Q: What does DFT-r2SCAN give for the (110) surface of Rb2RhCo2S4 in Fmmm (thickness t = 4.9 Å)?
A: The mean nearest-neighbour distance is 2.407 Å, the film thickness t from the outermost nuclear positions is 5.459 Å and the shortest nearest-neighbor distance is 2.106 Å.

Q: What does DFT-r2SCAN give for the (010) surface of Ti5WGe2Si2 in Cmmm (4.4 Å film)?
A: The mean nearest-neighbour distance is 2.580 Å, the film thickness t from the outermost nuclear positions is 2.211 Å and the shortest nearest-neighbor distance is 2.435 Å.

Q: What does DFT-r2SCAN give for the (110) surface of BaSrIn in F-43m (5.8 Å film)?
A: The mean nearest-neighbour distance is 3.395 Å, the film thickness t from the outermost nuclear positions is 3.422 Å and the shortest nearest-neighbor distance is 3.311 Å.

Q: What does DFT-PBEsol give for the (010) surface of MnTiVS4 in Cm (thickness t = 4.9 Å)?
A: The mean nearest-neighbour distance is 2.220 Å, the film thickness t from the outermost nuclear positions is 5.610 Å and the shortest nearest-neighbor distance is 2.170 Å.

Task: estimate the DFT-PBEsol result for the (10-10) surface of NbCo2 in P63/mmc (thickness t = 8.2 Å).
Answer: mean nearest-neighbour distance 2.409 Å, film thickness t from the outermost nuclear positions 6.860 Å and shortest nearest-neighbor distance 2.228 Å

Task: estimate the DFT-r2SCAN result for the (001) surface of W2Cr in I4/mmm (13.7 Å film).
Answer: mean nearest-neighbour distance 2.594 Å, film thickness t from the outermost nuclear positions 11.86 Å and shortest nearest-neighbor distance 2.541 Å

Task: estimate the DFT-HSE06 result for the (100) surface of Cd5S3SeTe in Imm2 (thickness t = 4.3 Å).
Answer: mean nearest-neighbour distance 2.502 Å, film thickness t from the outermost nuclear positions 6.378 Å and shortest nearest-neighbor distance 2.448 Å

Q: What does DFT-PBEsol give for a (11-20) film of IrRhZn4Si2 (about 8 Å thick, with Pt for the outermost Ir)?
A: The mean nearest-neighbour distance is 2.421 Å, the thickness t measured between outermost atomic centres is 6.201 Å and the nearest-neighbor distance between a substituted site and the rest of the film is 2.289 Å.

Q: What does DFT-r2SCAN give for the (100) surface of Ti4Al in Imma (thickness t = 4.4 Å)?
A: The mean nearest-neighbour distance is 2.632 Å, the film thickness t from the outermost nuclear positions is 2.165 Å and the shortest nearest-neighbor distance is 2.531 Å.

Task: estimate the DFT-r2SCAN result for the (110) surface of MgSc3Ir2 in P4/mmm (thickness t = 6.6 Å).
Answer: mean nearest-neighbour distance 2.738 Å, film thickness t from the outermost nuclear positions 4.762 Å and shortest nearest-neighbor distance 2.629 Å

Task: estimate the DFT-r2SCAN result for the (010) surface of Ni2B (dinickel boride) in Pnma (thickness t = 9.6 Å).
Answer: mean nearest-neighbour distance 2.015 Å, film thickness t from the outermost nuclear positions 8.205 Å and shortest nearest-neighbor distance 1.942 Å

Task: estimate the DFT-r2SCAN result for the (100) surface of CsRbCaCl4 in I4mm (thickness t = 13.3 Å).
Answer: mean nearest-neighbour distance 2.879 Å, film thickness t from the outermost nuclear positions 11.17 Å and shortest nearest-neighbor distance 2.655 Å

Task: estimate the DFT-r2SCAN result for the (001) surface of RuPt2 in I4/mmm (thickness t = 5.8 Å).
Answer: mean nearest-neighbour distance 2.662 Å, film thickness t from the outermost nuclear positions 3.655 Å and shortest nearest-neighbor distance 2.662 Å

Q: What does DFT-PBEsol give for a (100) film of YbAu2Si2 (about 11 Å thick, with Ni for the outermost Au)?
A: The mean nearest-neighbour distance is 2.499 Å, the thickness t measured between outermost atomic centres is 8.586 Å and the nearest-neighbor distance between a substituted site and the rest of the film is 2.307 Å.

Q: What does HSE06+D3 give for a two-dimensional crystal of SnWMoS6 in Cm (2L)?
A: The mean nearest-neighbour distance is 2.409 Å, the thickness t measured between outermost atomic centres is 10.16 Å and the mean interlayer distance is 6.355 Å.

Task: estimate the DFT-PBEsol result for a (110) thin film of Ir5CoAl4 (thickness of about 8 Å, with substitution of the outermost Co by Ni).
Answer: mean nearest-neighbour distance 2.527 Å, thickness t measured between outermost atomic centres 6.650 Å and nearest-neighbor distance between a substituted site and the rest of the film 2.548 Å